Calculated properties

Task: estimate the rVV10 result for orthorhombic C3H5N3O8 (Cmc21) (under an applied pressure of 4 GPa).
Answer: lowest zone-center optical phonon frequency (negative if imaginary) 28.21 1/cm